Simulation summary

(010)-oriented Zn8FeGa3O9N3 surface (P1); DFT-r2SCAN (remark: on the ZnO side of (010), O next to Zn, H to O); r2SCAN E_act for H2O_ads dissociation: 0.02 eV; r²SCAN co-adsorption energy of adjacent H2O fragments: -1.27 eV; r2SCAN transition-state energy for H2O dissociation: -1.19 eV
(10-2)-oriented Pt9Al surface (P-1); DFT-r2SCAN (remark: on (10−2), O next to Al, H to Pt); r2SCAN E_act for H2O_ads dissociation: 0.46 eV; r2SCAN transition-state energy for H2O dissociation: -0.31 eV; r²SCAN co-adsorption energy of adjacent H2O fragments: -0.69 eV
(0001)-oriented Ni13Pt11 surface (P-3m1); DFT-r2SCAN (remark: on the Ni3Pt side of (0001), O next to Ni, H to Pt); r2SCAN E_act for H2O_ads dissociation: 0.35 eV; r2SCAN transition-state energy for H2O dissociation: -0.21 eV; r²SCAN co-adsorption energy of adjacent H2O fragments: -1.62 eV
(111)-oriented NiPt surface (Fd-3m); DFT-r2SCAN (remark: on the Ni3Pt side of (111), O next to Ni, H to Pt); r2SCAN E_act for H2O_ads dissociation: 0.40 eV; r2SCAN transition-state energy for H2O dissociation: -0.16 eV; r²SCAN co-adsorption energy of adjacent H2O fragments: -1.48 eV
(114)-oriented Fe2Co4Pt9Al surface (P4/mmm); DFT-r2SCAN (remark: on (114), O next to Al, H to Pt); r2SCAN E_act for H2O_ads dissociation: 0.53 eV; r2SCAN transition-state energy for H2O dissociation: -0.15 eV; r²SCAN co-adsorption energy of adjacent H2O fragments: -0.81 eV
(0001)-oriented CrIr3 surface (P63/mmc); DFT-r2SCAN (remark: on the second side of (0001), nearest to Cr and Ir); r2SCAN E_act for H2O_ads dissociation: 0.66 eV; r²SCAN co-adsorption energy of adjacent H2O fragments: -0.75 eV; r2SCAN transition-state energy for H2O dissociation: -0.05 eV
Sc5Se6S2 (R-3m), (01-12) surface; DFT-r2SCAN (remark: on the Sc3Se4 side of (01−12), O next to Sc, H to Se); r2SCAN E_act for H2O_ads dissociation: 0.87 eV; r²SCAN co-adsorption energy of adjacent H2O fragments: -0.42 eV; r2SCAN transition-state energy for H2O dissociation: -0.1 eV
(0001)-oriented Zr13Hg6N8 surface (P-3m1); DFT-r2SCAN (remark: on (0001), nearest to Hg); r2SCAN E_act for H2O_ads dissociation: 1.37 eV; r2SCAN H2O(g) dissociative chemisorption barrier: 1.10 eV; r2SCAN transition-state energy for H2O dissociation: 1.10 eV
(001)-oriented NaGaSi surface (P4/nmm); DFT-r2SCAN (remark: on (001), O next to Na, H to Na and Si); r2SCAN E_act for H2O_ads dissociation: 0.37 eV; r2SCAN transition-state energy for H2O dissociation: -0.16 eV
Ir10Au22Be15 (Pm), (001) surface; DFT-r2SCAN (remark: on the first side of (001), next to Au); r2SCAN E_act for H2O_ads dissociation: 1.61 eV; r2SCAN H2O(g) dissociative chemisorption barrier: 1.39 eV; r²SCAN co-adsorption energy of adjacent H2O fragments: 0.95 eV; r2SCAN transition-state energy for H2O dissociation: 1.39 eV
(001)-oriented Ru3Pt2 surface (P4/nmm); DFT-r2SCAN (remark: on (001), next to Pt); r2SCAN E_act for H2O_ads dissociation: 1.14 eV; r2SCAN H2O(g) dissociative chemisorption barrier: 0.83 eV; r²SCAN co-adsorption energy of adjacent H2O fragments: -0.05 eV; r2SCAN transition-state energy for H2O dissociation: 0.83 eV
(100)-oriented TaW3Si8 surface (P4/mmm); DFT-r2SCAN (remark: on the TaWSi4 side of (100), O next to Ta, H to Si and Ta); r2SCAN E_act for H2O_ads dissociation: 0.62 eV; r2SCAN transition-state energy for H2O dissociation: -0.3 eV; r²SCAN co-adsorption energy of adjacent H2O fragments: -1.91 eV